DFT results

We ran scalar-relativistic MP2 on the isolated neutral Cr–Mo diatomic system (head-on impact, CM-frame energies, lowest electronic state obtained) (remark: not checked against measurements; less sure, as one determinant describes the pair poorly; far from CCSD(T), as second order isn't enough) and found that its distance of closest approach r_0 at E = 1 eV is 1.366 Å, its distance of closest approach r_0 at E = 3 eV is 1.345 Å, its distance of closest approach r_0 at E = 10 eV is 1.287 Å and its distance of closest approach r_0 at E = 30 eV is 1.173 Å. We ran scalar-relativistic MP2 on an isolated pair of neutral Si and Tl atoms (lowest electronic state found, head-on collision, by centre-of-mass energy) (remark: not checked against measurements) and found that its distance of closest approach r_0 at E = 300 eV is 0.833 Å and its distance of closest approach r_0 at E = 1000 eV is 0.587 Å. When the isolated neutral Ne–Hg diatomic system (head-on impact, CM-frame energies, lowest electronic state obtained) is calculated with scalar-relativistic MP2 (remark: not checked against measurements), the distance of closest approach r_0 at E = 1000 eV is 0.534 Å and the distance of closest approach r_0 at E = 3000 eV is 0.364 Å. When an isolated pair of neutral Xe and Ta atoms (lowest electronic state found, head-on collision, by centre-of-mass energy) is calculated with scalar-relativistic MP2 (remark: not checked against measurements), the distance of closest approach r_0 at E = 300 eV is 1.010 Å and the distance of closest approach r_0 at E = 1000 eV is 0.751 Å. We ran scalar-relativistic Hartree-Fock on the isolated neutral Ga–Br diatomic system (head-on impact, CM-frame energies, lowest electronic state obtained) (remark: not checked against measurements) and found that its distance of closest approach r_0 at E = 1 eV is 1.783 Å, its distance of closest approach r_0 at E = 3 eV is 1.703 Å, its distance of closest approach r_0 at E = 10 eV is 1.537 Å, its distance of closest approach r_0 at E = 30 eV is 1.315 Å, its distance of closest approach r_0 at E = 100 eV is 1.037 Å and its distance of closest approach r_0 at E = 300 eV is 0.810 Å. We ran scalar-relativistic CCSD(T) on the isolated neutral Rb–Mo diatomic system (head-on impact, CM-frame energies, lowest electronic state obtained) (remark: not checked against measurements) and found that its distance of closest approach r_0 at E = 10 eV is 1.756 Å, its distance of closest approach r_0 at E = 30 eV is 1.469 Å, its distance of closest approach r_0 at E = 100 eV is 1.166 Å, its distance of closest approach r_0 at E = 300 eV is 0.908 Å, its distance of closest approach r_0 at E = 1000 eV is 0.646 Å and its distance of closest approach r_0 at E = 3000 eV is 0.463 Å. When the isolated neutral Sn–Ir diatomic system (head-on impact, CM-frame energies, lowest electronic state obtained) is calculated with scalar-relativistic Hartree-Fock (remark: not checked against measurements), the distance of closest approach r_0 at E = 1000 eV is 0.754 Å and the distance of closest approach r_0 at E = 3000 eV is 0.555 Å. When the isolated neutral Mg–Xe diatomic system (head-on impact, CM-frame energies, lowest electronic state obtained) is calculated with scalar-relativistic ωB97M-V (remark: not checked against measurements), the distance of closest approach r_0 at E = 1000 eV is 0.539 Å and the distance of closest approach r_0 at E = 3000 eV is 0.3606 Å. When an isolated pair of neutral Kr and Nb atoms (lowest electronic state found, head-on collision, by centre-of-mass energy) is calculated with scalar-relativistic Hartree-Fock (remark: not checked against measurements), the distance of closest approach r_0 at E = 1000 eV is 0.637 Å and the distance of closest approach r_0 at E = 3000 eV is 0.4583 Å. We ran scalar-relativistic MP2 on the isolated neutral Ar–Ti diatomic system (head-on impact, CM-frame energies, lowest electronic state obtained) (remark: not checked against measurements) and found that its distance of closest approach r_0 at E = 1000 eV is 0.4738 Å and its distance of closest approach r_0 at E = 3000 eV is 0.3103 Å. We ran scalar-relativistic ωB97M-V on the isolated neutral Al–Zn diatomic system (head-on impact, CM-frame energies, lowest electronic state obtained) (remark: not checked against measurements) and found that its distance of closest approach r_0 at E = 1 eV is 2.017 Å, its distance of closest approach r_0 at E = 3 eV is 1.790 Å, its distance of closest approach r_0 at E = 10 eV is 1.478 Å, its distance of closest approach r_0 at E = 30 eV is 1.170 Å, its distance of closest approach r_0 at E = 100 eV is 0.892 Å and its distance of closest approach r_0 at E = 300 eV is 0.680 Å. We ran scalar-relativistic MP2 on the isolated neutral F–Zn diatomic system (head-on impact, CM-frame energies, lowest electronic state obtained) (remark: not checked against measurements) and found that its distance of closest approach r_0 at E = 1 eV is 1.356 Å, its distance of closest approach r_0 at E = 3 eV is 1.301 Å, its distance of closest approach r_0 at E = 10 eV is 1.184 Å, its distance of closest approach r_0 at E = 30 eV is 1.025 Å, its distance of closest approach r_0 at E = 100 eV is 0.808 Å and its distance of closest approach r_0 at E = 300 eV is 0.592 Å. We ran scalar-relativistic r²SCAN on the isolated neutral S–Cl diatomic system (head-on impact, CM-frame energies, lowest electronic state obtained) (remark: not checked against measurements) and found that its distance of closest approach r_0 at E = 1 eV is 1.548 Å, its distance of closest approach r_0 at E = 3 eV is 1.488 Å, its distance of closest approach r_0 at E = 10 eV is 1.357 Å, its distance of closest approach r_0 at E = 30 eV is 1.179 Å, its distance of closest approach r_0 at E = 100 eV is 0.936 Å and its distance of closest approach r_0 at E = 300 eV is 0.666 Å. When the isolated neutral S–Au diatomic system (head-on impact, CM-frame energies, lowest electronic state obtained) is calculated with scalar-relativistic ωB97M-V (remark: not checked against measurements), the distance of closest approach r_0 at E = 1000 eV is 0.599 Å and the distance of closest approach r_0 at E = 3000 eV is 0.4205 Å. When the isolated neutral Cu–Se diatomic system (head-on impact, CM-frame energies, lowest electronic state obtained) is calculated with scalar-relativistic ωB97M-V (remark: not checked against measurements), the distance of closest approach r_0 at E = 1 eV is 1.670 Å, the distance of closest approach r_0 at E = 3 eV is 1.595 Å, the distance of closest approach r_0 at E = 10 eV is 1.439 Å, the distance of closest approach r_0 at E = 30 eV is 1.240 Å, the distance of closest approach r_0 at E = 100 eV is 0.997 Å and the distance of closest approach r_0 at E = 300 eV is 0.795 Å. When the isolated neutral Xe–Hg diatomic system (head-on impact, CM-frame energies, lowest electronic state obtained) is calculated with scalar-relativistic MP2 (remark: not checked against measurements), the distance of closest approach r_0 at E = 1 eV is 2.703 Å, the distance of closest approach r_0 at E = 3 eV is 2.344 Å, the distance of closest approach r_0 at E = 10 eV is 1.954 Å, the distance of closest approach r_0 at E = 30 eV is 1.631 Å, the distance of closest approach r_0 at E = 100 eV is 1.312 Å and the distance of closest approach r_0 at E = 300 eV is 1.051 Å. We ran scalar-relativistic r²SCAN on an isolated pair of neutral Ba and W atoms (lowest electronic state found, head-on collision, by centre-of-mass energy) (remark: not checked against measurements; lacks spin-orbit coupling, which matters here) and found that its distance of closest approach r_0 at E = 1 eV is 2.105 Å, its distance of closest approach r_0 at E = 3 eV is 1.966 Å, its distance of closest approach r_0 at E = 10 eV is 1.766 Å, its distance of closest approach r_0 at E = 30 eV is 1.544 Å and its distance of closest approach r_0 at E = 100 eV is 1.267 Å. When the isolated neutral Mg–Re diatomic system (head-on impact, CM-frame energies, lowest electronic state obtained) is calculated with scalar-relativistic ωB97M-V (remark: not checked against measurements; lacks spin-orbit coupling, which matters here), the distance of closest approach r_0 at E = 1 eV is 2.347 Å, the distance of closest approach r_0 at E = 3 eV is 2.010 Å, the distance of closest approach r_0 at E = 10 eV is 1.621 Å, the distance of closest approach r_0 at E = 30 eV is 1.315 Å and the distance of closest approach r_0 at E = 100 eV is 1.022 Å. We ran scalar-relativistic Hartree-Fock on an isolated pair of neutral F and Tc atoms (lowest electronic state found, head-on collision, by centre-of-mass energy) (remark: not checked against measurements) and found that its distance of closest approach r_0 at E = 1 eV is 1.526 Å, its distance of closest approach r_0 at E = 3 eV is 1.461 Å, its distance of closest approach r_0 at E = 10 eV is 1.308 Å, its distance of closest approach r_0 at E = 30 eV is 1.101 Å, its distance of closest approach r_0 at E = 100 eV is 0.854 Å and its distance of closest approach r_0 at E = 300 eV is 0.658 Å. When the isolated neutral N–Sb diatomic system (head-on impact, CM-frame energies, lowest electronic state obtained) is calculated with scalar-relativistic Hartree-Fock (remark: not checked against measurements), the distance of closest approach r_0 at E = 1 eV is 1.673 Å, the distance of closest approach r_0 at E = 3 eV is 1.562 Å, the distance of closest approach r_0 at E = 10 eV is 1.375 Å, the distance of closest approach r_0 at E = 30 eV is 1.175 Å, the distance of closest approach r_0 at E = 100 eV is 0.907 Å and the distance of closest approach r_0 at E = 300 eV is 0.669 Å. We ran scalar-relativistic CCSD(T) on an isolated pair of neutral Pd and Sb atoms (lowest electronic state found, head-on collision, by centre-of-mass energy) (remark: not checked against measurements) and found that its distance of closest approach r_0 at E = 1 eV is 1.949 Å, its distance of closest approach r_0 at E = 3 eV is 1.860 Å, its distance of closest approach r_0 at E = 10 eV is 1.690 Å, its distance of closest approach r_0 at E = 30 eV is 1.481 Å, its distance of closest approach r_0 at E = 100 eV is 1.224 Å and its distance of closest approach r_0 at E = 300 eV is 0.972 Å. When the isolated neutral Na–Ba diatomic system (head-on impact, CM-frame energies, lowest electronic state obtained) is calculated with scalar-relativistic PBE0 (remark: not checked against measurements), the distance of closest approach r_0 at E = 1000 eV is 0.525 Å and the distance of closest approach r_0 at E = 3000 eV is 0.3516 Å. We ran scalar-relativistic Hartree-Fock on the isolated neutral Cl–W diatomic system (head-on impact, CM-frame energies, lowest electronic state obtained) (remark: not checked against measurements; lacks spin-orbit coupling, which matters here) and found that its distance of closest approach r_0 at E = 1 eV is 1.831 Å, its distance of closest approach r_0 at E = 3 eV is 1.753 Å, its distance of closest approach r_0 at E = 10 eV is 1.586 Å, its distance of closest approach r_0 at E = 30 eV is 1.358 Å and its distance of closest approach r_0 at E = 100 eV is 1.077 Å. We ran scalar-relativistic LDA on the isolated neutral Cr–Ir diatomic system (head-on impact, CM-frame energies, lowest electronic state obtained) (remark: not checked against measurements) and found that its distance of closest approach r_0 at E = 300 eV is 0.847 Å, its distance of closest approach r_0 at E = 1000 eV is 0.639 Å and its distance of closest approach r_0 at E = 3000 eV is 0.4603 Å.